DFT results

formula & space group & case & theory & remark & result \\
\hline
orthorhombic InAl₂PAs₂ & No. 44 & (010)-plane biaxial strain: -1.2% & GFN1-xTB (tight binding) & - & E_strained − E_unstrained 2.149 meV per atom; avg. in-plane stress (+ = tension) -1.260 GPa \\
o-hafnium oxide & No. 29 & (001) plane strained biaxially by -3.6%, remaining dimensions unchanged & GGA-PBE & - & E_strained − E_unstrained 53.37 meV per atom; avg. in-plane stress (+ = tension) -22.39 GPa \\
trigonal MgCd₄ZnS₆ & No. 156 & (101̄0)-plane biaxial strain: +2.4% & PET-MAD-S 1.6 (machine-learned potential) & - & E_strained − E_unstrained 7.435 meV per atom; avg. in-plane stress (+ = tension) 2.067 GPa \\
WS₂ (tungsten disulfide) & - & ultrathin sheet, uniaxial strain εxx = +1.5%, x ∥ shortest lattice vector & MACE-MPA-0 (machine-learned potential) & - & E_strained − E_unstrained 2.790 meV per atom; in-plane uniaxial stress (+ tensile, − compressive) 1.995 N/m \\
ZrCl4 & P2/c & -1.2% uniaxial strain along [100] & DFT-LDA & - & E_strained − E_unstrained 0.225 meV per atom; uniaxial normal stress (compression negative) -0.247 GPa \\
In2GeSiO7 & Cm & +1.5% uniaxial strain along [100] & GGA-PBEsol & - & E_strained − E_unstrained 0.875 meV per atom; uniaxial normal stress (compression negative) 1.735 GPa \\
hexagonal RuPt & No. 187 & (112̄0) plane strained biaxially by +3%, remaining dimensions unchanged & PET-OMat-S (machine-learned potential) & - & E_strained − E_unstrained 45.77 meV per atom; avg. in-plane stress (+ = tension) 15.30 GPa \\
hexagonal CaCuP & No. 194 & (0001) plane strained biaxially by +1.5%, remaining dimensions unchanged & PET-MAD-S 1.6 (machine-learned potential) & - & E_strained − E_unstrained 5.629 meV per atom; avg. in-plane stress (+ = tension) 3.181 GPa \\
ZnCl₂ (zinc chloride) & - & ultrathin sheet, isotropic in-plane strain of -1% & GGA-PBE & - & E_strained − E_unstrained 1.673 meV per atom; average in-plane stress (tensile positive) -0.584 N/m \\
rhombohedral Mg₆ZnO₇ & No. 166 & (101̄0)-plane biaxial strain: -1.5% & rigid-ion Morse (force field) & - & E_strained − E_unstrained 4.785 meV per atom; avg. in-plane stress (+ = tension) -5.534 GPa \\
ordered Hf₀.₅Zr₀.₅S₂ & - & ultrathin sheet, isotropic in-plane strain of -1% & PET-MAD-S 1.6 (machine-learned potential) & - & E_strained − E_unstrained 2.186 meV per atom; average in-plane stress (tensile positive) -0.909 N/m \\
HfTaSe₂Te₂ & - & ultrathin sheet, ε = +4% along the shortest lattice translation, zero transverse strain & SevenNet-0 (machine-learned potential) & - & E_strained − E_unstrained 5.887 meV per atom; in-plane uniaxial stress (+ tensile, − compressive) 1.149 N/m \\
hexagonal In₂GaAlO₆ & No. 187 & (0001)-plane biaxial strain: -0.5% & MACE-MPA-0 (machine-learned potential) & - & E_strained − E_unstrained 0.538 meV per atom; avg. in-plane stress (+ = tension) -1.501 GPa \\
rhombohedral SnSi₆C₇ & No. 160 & ε = +2.4% along [0001], all other strain components zero & GGA-PBEsol & - & E_strained − E_unstrained 9.624 meV per atom; uniaxial normal stress (compression negative) 11.44 GPa \\
tetragonal InGa₃Al₂N₆ & No. 115 & (110)-plane biaxial strain: -0.75% & GGA-PBE & - & E_strained − E_unstrained 1.016 meV per atom; avg. in-plane stress (+ = tension) -1.830 GPa \\
WZ indium phosphide & - & (0001)-plane biaxial strain: +1% & PET-OMAD-S+D3(BJ) (machine-learned potential) & - & E_strained − E_unstrained 2.058 meV per atom; avg. in-plane stress (+ = tension) 1.325 GPa \\
Sb₈Se₆Te₅S & - & ultrathin sheet, isotropic in-plane strain of +2% & DFT-LDA & - & E_strained − E_unstrained 4.079 meV per atom; average in-plane stress (tensile positive) 1.466 N/m \\
trigonal ordered HgS₀.₅Te₀.₅ & No. 156 & (0001)-plane biaxial strain: -2% & PET-MAD-S 1.6 (machine-learned potential) & - & E_strained − E_unstrained 5.641 meV per atom; avg. in-plane stress (+ = tension) -1.491 GPa \\
rhombohedral ordered CoGe₀.₂₅Si₀.₇₅ & No. 146 & (0001)-plane biaxial strain: +1% & GFN1-xTB (tight binding) & - & E_strained − E_unstrained 1.893 meV per atom; avg. in-plane stress (+ = tension) 2.510 GPa \\
cubic Ba₂AgSb & No. 225 & (001)-plane biaxial strain: +3% & TPSS & - & E_strained − E_unstrained 12.33 meV per atom; avg. in-plane stress (+ = tension) 1.801 GPa \\
cubic ZrSn₃C₄ & No. 215 & uniaxial strain ε = +1.5% along [001] & SevenNet-0 (machine-learned potential) & - & E_strained − E_unstrained 1.321 meV per atom; uniaxial normal stress (compression negative) 1.735 GPa \\
rhombohedral PbHfO₃ (lead hafnate) & No. 160 & (0001)-plane biaxial strain: -1% & DFT-LDA & - & E_strained − E_unstrained 2.691 meV per atom; avg. in-plane stress (+ = tension) -2.989 GPa \\
Au5Pd3Sn8 & P-3m1 & +1.5% biaxial strain in the (0001) plane, other dimensions held & PET-MAD-S 1.6 (machine-learned potential) & - & E_strained − E_unstrained 5.591 meV per atom; avg. in-plane stress (+ = tension) 2.632 GPa \\
monoclinic Al₄B₃P₇ & No. 8 & (001)-plane biaxial strain: +1% & PET-OMAD-S+D3(BJ) (machine-learned potential) & - & E_strained − E_unstrained 2.235 meV per atom; avg. in-plane stress (+ = tension) 2.220 GPa \\
orthorhombic CdMg₂ZnO₄ & No. 38 & (001)-plane biaxial strain: +2.4% & PET-OMAD-S (machine-learned potential) & - & E_strained − E_unstrained 7.729 meV per atom; avg. in-plane stress (+ = tension) 3.789 GPa \\
wurtzite indium nitride & - & uniaxial strain ε = +1.5% along [11̄00] & LAK & - & E_strained − E_unstrained 1.761 meV per atom; uniaxial normal stress (compression negative) 2.435 GPa \\
2H-WSe2 & P63/mmc & +2.4% biaxial strain in the (0001) plane & PET-OMAD-S+D3(BJ) (machine-learned potential) & - & E_strained − E_unstrained 16.76 meV per atom; avg. in-plane stress (+ = tension) 5.703 GPa \\
nevskite (BiSe) & P-3m1 & -0.8% biaxial strain in the (0001) plane & GFN1-xTB (tight binding) & - & E_strained − E_unstrained 0.803 meV per atom; avg. in-plane stress (+ = tension) -0.592 GPa \\
trigonal Bi₆Te₅Se & No. 156 & (0001)-plane biaxial strain: -1% & PBE+D3 & doubtful: it includes the strain energy of another functional's geometry & E_strained − E_unstrained 4.137 meV per atom \\
monoclinic GaGeSiO₆ & No. 3 & (010)-plane biaxial strain: -1.5% & MACE-MPA-0 (machine-learned potential) & - & E_strained − E_unstrained 1.320 meV per atom; avg. in-plane stress (+ = tension) -0.867 GPa \\
tetragonal Sr₂TiRuO₆ & No. 123 & (100)-plane biaxial strain: -2.4% & PET-OMat-S (machine-learned potential) & - & E_strained − E_unstrained 15.22 meV per atom; avg. in-plane stress (+ = tension) -8.646 GPa \\
Al2SeS & P3m1 & -0.8% biaxial strain in the (0001) plane & DFT-LDA & - & E_strained − E_unstrained 1.372 meV per atom; avg. in-plane stress (+ = tension) -1.075 GPa \\